Calculated properties

Crystal; Space group; Method; Remark; Result
MgSb2F12; C2; r2SCAN and r2SCAN+rVV10; signs depend on the cell's orientation; "ions' part of the Pockels coefficient (r12) 0.12 pm/V; ions' part of the Pockels coefficient (r22) -0.10 pm/V; ions' part of the Pockels coefficient (r41) 0.07 pm/V; ions' part of the Pockels coefficient (r61) 0.05 pm/V; ions' part of the Pockels coefficient (r52) -0.05 pm/V; ions' part of the Pockels coefficient (r43) -0.03 pm/V"
ordered Cd0.5Zn0.5Te; P3m1; r2SCAN and r2SCAN+rVV10; signs depend on the cell's orientation; "ions' part of the Pockels coefficient (r33) -0.46 pm/V; ions' part of the Pockels coefficient (r51) 0.40 pm/V; ions' part of the Pockels coefficient (r13) 0.33 pm/V; ions' part of the Pockels coefficient (r22) -0.16 pm/V"
Ca4AsNSe; I4mm; DFT (r2SCAN); signs depend on the cell's orientation; "ions' part of the Pockels coefficient (r33) -2.39 pm/V; ions' part of the Pockels coefficient (r13) -2.72 pm/V; ions' part of the Pockels coefficient (r51) -1.26 pm/V"
RbGe3NbO9; P-6c2; DFT (r2SCAN); signs depend on the cell's orientation; ions' part of the Pockels coefficient (r22) -0.82 pm/V
LuGaO3; P63cm; DFT (r2SCAN); signs depend on the cell's orientation; "ions' part of the Pockels coefficient (r33) -0.61 pm/V; ions' part of the Pockels coefficient (r51) 0.31 pm/V; ions' part of the Pockels coefficient (r13) -0.01 pm/V"
AgCd2AlS4; I-42m; DFT (r2SCAN); signs depend on the cell's orientation; "ions' part of the Pockels coefficient (r41) 1.56 pm/V; ions' part of the Pockels coefficient (r63) 1.28 pm/V"
Rb6Si10O23; Amm2; DFT (r2SCAN); signs depend on the cell's orientation; "ions' part of the Pockels coefficient (r42) 1.20 pm/V; ions' part of the Pockels coefficient (r33) -1.07 pm/V; ions' part of the Pockels coefficient (r23) 0.78 pm/V; ions' part of the Pockels coefficient (r51) -0.12 pm/V; ions' part of the Pockels coefficient (r13) 0.02 pm/V"
CuZn2InSe4; I-42m; DFT (r2SCAN); signs depend on the cell's orientation; "ions' part of the Pockels coefficient (r63) -0.92 pm/V; ions' part of the Pockels coefficient (r41) -0.32 pm/V"
BaSe3 (barium triselenide); P-421m; r2SCAN and r2SCAN+rVV10; signs depend on the cell's orientation; "ions' part of the Pockels coefficient (r63) 0.50 pm/V; ions' part of the Pockels coefficient (r41) 0.22 pm/V"
SrMg3(CO3)4; R32; DFT (r2SCAN); signs depend on the cell's orientation; "ions' part of the Pockels coefficient (r11) -0.48 pm/V; ions' part of the Pockels coefficient (r41) 1.03 pm/V"
K3La(AsO4)2; P21; DFT (r2SCAN); signs depend on the cell's orientation; "ions' part of the Pockels coefficient (r22) 0.88 pm/V; ions' part of the Pockels coefficient (r12) -0.43 pm/V; ions' part of the Pockels coefficient (r32) 0.17 pm/V; ions' part of the Pockels coefficient (r52) 0.15 pm/V; ions' part of the Pockels coefficient (r41) 0.15 pm/V; ions' part of the Pockels coefficient (r43) 0.05 pm/V"
LuP3O9 (lutetium metaphosphate); Cc; DFT (r2SCAN); signs depend on the cell's orientation; "ions' part of the Pockels coefficient (r42) -0.38 pm/V; ions' part of the Pockels coefficient (r23) -0.34 pm/V; ions' part of the Pockels coefficient (r33) 0.19 pm/V; ions' part of the Pockels coefficient (r11) -0.12 pm/V; ions' part of the Pockels coefficient (r13) 0.25 pm/V; ions' part of the Pockels coefficient (r21) -0.21 pm/V"